We ran BLYP on the (110) surface of FeCoPt2 (Pmmm) (8.7 Å film) and found that its net spin moment is 1.4 μB per atom.
When the (100) surface of PdNi (Pmmn) (6.7 Å film) is calculated with PBE, the net spin moment is 0.5 μB per atom.
When the sodium ferrite(11-20) surface (#166) (7.1 Å slab) is calculated with WC, the net spin moment is 0.6 μB per atom.
We ran PBEsol on the CoMoSi(110) surface (#216) (3.9 Å slab) and found that its net spin moment is 0.1 μB per atom.